{"compound": "V4AuSiC2", "space_group": "#187", "system": "(11-20)-oriented surface, 7.3 Å film", "method": "r2SCAN", "vacuum work function [eV]": 4.14}
{"compound": "Pd5Cu4", "space_group": "#139", "system": "(110)-oriented surface, 5.7 Å film", "method": "r2SCAN", "vacuum work function [eV]": 4.99}
{"compound": "Ca2In", "space_group": "#62", "system": "(010)-oriented surface, 8.0 Å film", "method": "rev-vdW-DF2", "vacuum work function [eV]": 3.33}
{"compound": "YNiSiN", "space_group": "#129", "system": "(100)-oriented surface, 7.2 Å film", "method": "HSE06", "vacuum work function [eV]": 3.44}
{"compound": "ScNiP", "space_group": "#62", "system": "(100)-oriented surface, 12.5 Å film", "method": "r2SCAN", "vacuum work function [eV]": 4.65}
{"compound": "Ta2Al3", "system": "(100) slab, about 9 Å thick, with Ru for the outermost Al", "method": "r2SCAN", "vacuum work function [eV]": 4.16}
{"compound": "ordered CoSn0.5Ge0.5", "space_group": "#14", "system": "(010)-oriented surface, 9.4 Å film", "method": "PBEsol", "vacuum work function [eV]": 4.41}
{"compound": "RuIr", "space_group": "#51", "system": "(001)-oriented surface, 4.7 Å film", "method": "r2SCAN+rVV10", "vacuum work function [eV]": 5.42}
{"compound": "LaRhGa3", "space_group": "#107", "system": "(100)-oriented surface, 6.4 Å film", "method": "HSE06", "vacuum work function [eV]": 3.90}
{"compound": "USbSe", "space_group": "#129", "system": "(100)-oriented surface, 8.2 Å film", "method": "r2SCAN", "vacuum work function [eV]": 4.02}
{"compound": "MgPtAgGa", "space_group": "F-43m", "system": "(110) surface, 4.5 Å film", "method": "PBEsol", "vacuum work function [eV]": 3.87}
{"compound": "Sr2GaSbP", "space_group": "#11", "system": "(010)-oriented surface, 6.6 Å film", "method": "r2SCAN+SOC", "vacuum work function [eV]": 3.60}
{"compound": "Hf2TiSe2Te4", "system": "sheet", "method": "v2-sregTM", "vacuum work function [eV]": 5.07}
{"compound": "Ta8Co", "space_group": "#139", "system": "(110)-oriented surface, 13.5 Å film", "method": "N12", "vacuum work function [eV]": 4.53}
{"compound": "Sn3P4", "space_group": "R-3m", "system": "(11-20) surface, 6.1 Å film", "method": "r2SCAN+D3(BJ)-ATM", "vacuum work function [eV]": 4.41}
{"compound": "BaPtBi3", "space_group": "#31", "system": "(010)-oriented surface, 19.6 Å film", "method": "r2SCAN", "vacuum work function [eV]": 3.18}
{"compound": "Hf2Ta2C3", "space_group": "#12", "system": "(001)-oriented surface, 10.6 Å film", "method": "r2SCAN", "vacuum work function [eV]": 3.91}
{"compound": "PdNi3", "space_group": "#166", "system": "(11-20)-oriented surface, 5.1 Å film", "method": "LDA", "vacuum work function [eV]": 4.66}
{"compound": "Mg3LaY2Ir3", "space_group": "Amm2", "system": "(010) surface, 18.8 Å film", "method": "mBEEF", "vacuum work function [eV]": 3.07}
{"compound": "Ba3Mg2", "space_group": "P4/mmm", "system": "(110) surface, 9.1 Å film", "method": "HSE06", "vacuum work function [eV]": 2.45}
{"compound": "Mo2As3", "space_group": "P21/m", "system": "(100) surface, 12.0 Å film", "method": "r2SCAN", "vacuum work function [eV]": 5.18}
{"compound": "NpAs2 (neptunium diarsenide)", "space_group": "#129", "system": "(100)-oriented surface, 3.9 Å film", "method": "PBEsol+SOC", "vacuum work function [eV]": 4.48}
{"compound": "Ag2NiGaF8", "space_group": "#65", "system": "(010)-oriented surface, 3.7 Å film", "method": "PBEsol", "vacuum work function [eV]": 7.07}
{"compound": "Ca8RhAg2", "space_group": "C2/m", "system": "(110) surface, 10.0 Å film", "method": "r2SCAN", "vacuum work function [eV]": 2.70}